DFT results

Compound; Symmetry; Case; Theory; Remark; Result; measured
Mn5SbO12; No. 12; biaxially strained by +3.6% in the (001) plane; LDA+U; -; largest spin moment on one atom 3.491 μB; -
In3Ga5Te3Se5; No. 156; -; PBE+D3(BJ); -; volume 28.2 Å³ per atom; -
Ca2GdGaAs3; Pnma; -; PBE+U; -; net moment 1.10 μB per atom; -
iron; No. 139; biaxially strained by -2% in the (100) plane; PBEsol; -; net moment 0.00 μB per atom; Fe (bct, I4/mmm): saturation moment per atom 2.2 μB (40 K, 0.8 nm film on MgO(001), Au capped, polarised neutron reflection)
LiNaClBr; No. 160; biaxially strained by -3% in the (0001) plane; PBE; -; "lowest optical phonon at the zone centre (negative if imaginary) 84.99 cm⁻¹; mean electronic relative permittivity 2.955"; -
ordered ZnS0.5Se0.5; No. 156; biaxially strained by -0.75% in the (0001) plane; Stillinger-Weber (force field); -; "energy relative to the unstrained cell 1.054 meV/atom; mean in-plane stress, positive in tension -1.107 GPa"; -
klockmannite CuSe; P63/mmc; -; MS2; -; calculated band gap 0.00 eV; -
ScMnNi4In2; No. 166; biaxially strained by -0.75% in the (0001) plane; PBE; -; calculated band gap 0.00 eV; -
Y4PO4Cl; No. 12; -; AM05; -; calculated band gap 0.70 eV; -
Li3VP2O8; No. 12; -; PBE+U; -; net moment 0.14 μB per atom; -
BiIn3Se3Te3; -; 2D form; WC; doubtful; ionization potential 5.48 eV; -
CoCuSi4; No. 166; biaxially strained by +4.5% in the (0001) plane; PBEsol; -; "density of states within about 0.2 eV of the Fermi level 0.310 states/eV per atom; energy relative to the unstrained cell 41.24 meV/atom; mean in-plane stress, positive in tension 10.60 GPa"; -